Calculated properties

Compound & Space group & Case & Method & Result \\
\hline
Ag2B & Pnnm & on the lattice of Pd2B & HSE06 & density of states within about 0.4 eV of the Fermi level 0.394 states/eV per atom; highest zone-centre vibration of the computed cell 628.5 cm⁻¹ \\
Ca2Rh6GaSnGe2 & P-6m2 & - & PBEsol & density of states within about 0.4 eV of the Fermi level 0.517 states/eV per atom; highest zone-centre vibration of the computed cell 330.5 cm⁻¹ \\
Ga7NAs6 & R3m & in the In7NAs6 lattice & r²SCAN & density of states within about 0.4 eV of the Fermi level 0.098 states/eV per atom \\
Ba8Sb3As & Amm2 & - & WC & density of states within about 0.4 eV of the Fermi level 0.562 states/eV per atom \\
Zr6Ti4AgPd & I4/mmm & - & optB86b-vdW & density of states within about 0.4 eV of the Fermi level 1.168 states/eV per atom \\
BaSi2 (barium disilicide) & P6_3/mmc & - & PBEsol & density of states within about 0.4 eV of the Fermi level 0.321 states/eV per atom; Drude plasma energy (mean over directions) 3.733 eV; Drude plasma energy (in the basal plane) 3.814 eV; Drude plasma energy (along c) 3.566 eV; resistivity times mean free path, ρλ (mean over directions) 23.45 10⁻¹⁶ Ω m²; resistivity times mean free path, ρλ (in the basal plane) 23.15 10⁻¹⁶ Ω m² \\
Fe6BGe2 & P-62m & - & r²SCAN-L & density of states within about 0.4 eV of the Fermi level 0.559 states/eV per atom; spin polarisation near the Fermi level -52.39 %; largest spin moment on one atom 2.370 μB \\
WOCl3 & Cmcm & - & optPBE-vdW & density of states within about 0.4 eV of the Fermi level 0.606 states/eV per atom \\
MnRh2Al3 & P4/mmm & - & rMS-RPBEl & density of states within about 0.4 eV of the Fermi level 0.345 states/eV per atom; spin polarisation near the Fermi level -3.31 %; largest spin moment on one atom 2.471 μB \\
W5MoN6 & P3m1 & - & LDA & density of states within about 0.4 eV of the Fermi level 0.650 states/eV per atom \\
Sr2Ru4Ge2AsP & Amm2 & - & PBEsol & density of states within about 0.4 eV of the Fermi level 0.464 states/eV per atom \\
PdTe2Se3 & Pm & - & SCAN & density of states within about 0.4 eV of the Fermi level 0.347 states/eV per atom \\